| crystal | system | functional | remark | result |
|---|---|---|---|---|
| C2H2* → 2 CH* on Rh(111) | - | RPBE//rev-vdW-DF2 | - | transition-state energy relative to the adsorbed reactant 0.72 eV; transition-state energy referenced to the vapour-phase reactant -1.37 eV |
| TiCl3* dissociation into TiCl2* and Cl* on the Si-terminated C49-TiSi2(021) surface (a < c < b) | - | r2SCAN+rVV10//rev-vdW-DF2 | the same calculation in rev-vdW-DF2 missed its lab check; the surface itself rearranges | transition-state energy relative to the adsorbed reactant 0.53 eV |
| decomposition of surface-bound NH2N to surface-bound NH2 and nitrogen adatom on Mo(111) | - | rev-vdW-DF2 | this method missed its lab check | transition-state energy relative to the adsorbed reactant 0.29 eV |
| the reaction Al(acac)(CH3)* → Al(acac)* + CH3* on Ru(0001) | acac: acetylacetonate | r2SCAN+rVV10//rev-vdW-DF2 | the same calculation in rev-vdW-DF2 missed its lab check | transition-state energy relative to the adsorbed reactant 0.90 eV |
| dissociation of adsorbed SiF3I into adsorbed SiF2I and F on the Co/Si-terminated CoSi(100) surface | - | optB88-vdW//rev-vdW-DF2 | the same calculation in rev-vdW-DF2 missed its lab check; the path may rise further; only an estimate, as no saddle converged | transition-state energy relative to the adsorbed reactant 0.75 eV; transition-state energy referenced to the vapour-phase reactant -0.04 eV |
| the reaction CH2NH* → CH2N* + H* on N/Ti-terminated TiN(100) | - | rev-vdW-DF2 | this method missed its lab check | transition-state energy relative to the adsorbed reactant 1.14 eV; transition-state energy referenced to the vapour-phase reactant 0.10 eV |
| dissociation of adsorbed CH3F into adsorbed CH3 and F on the Al/Co-terminated CoAl(110) surface | - | r2SCAN+rVV10//rev-vdW-DF2 | the same calculation in rev-vdW-DF2 missed its lab check; the energy of spin polarization is rev-vdW-DF2's; the slab's lower magnetic state isn't used | transition-state energy relative to the adsorbed reactant 1.01 eV; transition-state energy referenced to the vapour-phase reactant 0.77 eV |
| dissociation of adsorbed Hf(NH2)I4 into adsorbed Hf(NH)I4 and H on the Hf/N-terminated HfN(100) surface | - | r2SCAN+rVV10//rev-vdW-DF2 | the same calculation in rev-vdW-DF2 missed its lab check; the program warned about an electronic state | transition-state energy relative to the adsorbed reactant 1.33 eV |
| surface reaction cyclo[C(CH2CH3)CH2CH2CH2CH](ads) → cyclo[C(CH2CH3)CH2CH2CHCH](ads) + H(ads) on Ir(111) | - | optB88-vdW//rev-vdW-DF2 | the same calculation in rev-vdW-DF2 missed its lab check | transition-state energy relative to the adsorbed reactant 0.53 eV; transition-state energy referenced to the vapour-phase reactant -0.95 eV |
| the reaction cyclo[C(CH3)(SiH)CHCHCHCH]* → (MeCp)* + SiH* on Si-terminated PtSi(011) (axes b < a < c) | - | RPBE//rev-vdW-DF2 | - | transition-state energy relative to the adsorbed reactant 0.47 eV |
| the reaction CH3C* → CH2C* + H* on Al/Sc-terminated Al3Sc(111) | - | RPBE//rev-vdW-DF2 | - | transition-state energy relative to the adsorbed reactant 0.70 eV |
| elementary step Si2H6_ads → 2 SiH3_ads at the Si-terminated tetragonal MoSi2(112) surface | - | r2SCAN+rVV10//rev-vdW-DF2 | the same calculation in rev-vdW-DF2 missed its lab check; DFT didn't follow the whole path | transition-state energy relative to the adsorbed reactant 0.52 eV; transition-state energy referenced to the vapour-phase reactant 0.14 eV |
| the reaction TiF* → Ti* + F* on Al-terminated γ-TiAl(110) | - | RPBE//rev-vdW-DF2 | may include the slab's own magnetism | transition-state energy relative to the adsorbed reactant 1.14 eV |
| dissociation of adsorbed CH3C(CH2)NCHC into CH3C(CH)NCHC* and H* on Si-terminated CoSi2(111) | - | rev-vdW-DF2 | this method missed its lab check | transition-state energy relative to the adsorbed reactant 0.23 eV |
| the reaction Al(Me-amd)* → Al* + Me-amd* on Al/Rh-terminated RhAl(110) | Me-amd: N,N'-dimethylacetamidinate | rev-vdW-DF2 | this method missed its lab check; DFT didn't follow the whole path | transition-state energy relative to the adsorbed reactant 1.29 eV |
| reaction Ni(acac)2* → Ni(CH3C(O)CC(CH3)O)(acac)* + H* on Al/Ni-terminated NiAl(110) precovered with 7.3 CH3 per nm² | 1.64 nm² cell, acac: acetylacetonate | RPBE//rev-vdW-DF2 | the reactant is unbound in this method, so this means little | transition-state energy relative to the adsorbed reactant 3.76 eV |